Pt2Si4Zr3 [C2/m], biaxial ε∥ = +1.5%, (010) plane by r²SCAN -> a-axis length 10.09 Å, b lattice parameter 3.984 Å, cell length c 8.080 Å, ρ 8.432 g/cm^3, average nearest-neighbor distance ⟨dNN⟩ 2.516 Å, min. Pt–1NN distance 2.350 Å
Au2Ge [Fm-3m] by AM05 -> E_form 0.08 eV/atom
LiO2Ta [P-6m2] by PBEsol -> calculated E_gap 0.00 eV
BiSbSc2Ti2 [I4mm] by PET-MAD-S 1.6 (machine-learned potential) -> atomic volume 21.8 Å³ per atom
Al3CeFe2 [P6/mmm] by PBEsol (remark: doubtful) -> E_form -0.29 eV/atom
GaIn7S4Se4 [P3m1] by r2SCAN+D3(BJ) -> directionally averaged hole effective mass (harmonic mean) 0.332 mₑ
SnZrO3 [P4mm] by MACE-MPA-0+D3(BJ) (machine-learned potential) (remark: without LO-TO splitting) -> maximum zone-center phonon frequency (no LO-TO splitting) 588 cm^-1
Mo3MnAl2C2 [P3m1] by PET-OMat-S (machine-learned potential) -> Hill-averaged shear modulus GH 93.80 GPa, E_Hill 238.5 GPa, elastic constant C11 280.6 GPa, elastic constant C12 83.70 GPa, elastic constant C13 140.5 GPa, elastic constant C33 282.2 GPa
Al2As2Ga3N3 [C2], biaxial ε∥ = -1.5%, (001) plane by HSE06 -> electron effective mass m* 0.31 mₑ
Hg2SSe5Zn4 [Cm] by Stillinger-Weber (force field) (remark: without LO-TO splitting) -> maximum zone-center phonon frequency (no LO-TO splitting) 406 cm^-1
Al3GaN6Y2 [P4mm], P = 5 GPa by SCAN -> calculated E_gap 0.00 eV
Cu6Ga [R-3m] by PBEsol -> atomic volume 11.8 Å³ per atom
NY3Zn [P4/mmm] by PBEsol -> mean density of states in a window of roughly ±0.2 eV centred on EF 1.038 states/eV per atom, Hill-averaged shear modulus GH 44.95 GPa, E_Hill 114.3 GPa, elastic constant C11 138.5 GPa, elastic constant C12 50.73 GPa, elastic constant C13 61.63 GPa
AlLi2O4Sc [R-3m] by MS-B86bl (remark: doubtful: it includes the strain energy of another functional's geometry) -> E_form -2.56 eV/atom
GaTi3 [I4/mmm], biaxial ε∥ = +3%, (001) plane by WC -> mean density of states in a window of roughly ±0.2 eV centred on EF 1.057 states/eV per atom, ⟨vF⟩ 2.253 10⁵ m/s
C3Nb2W2 [C2/m] by PET-MAD-S 1.6 (machine-learned potential) -> wavenumber of the lowest-lying optical phonon at the Brillouin zone centre (negative if imaginary) 89.73 cm^-1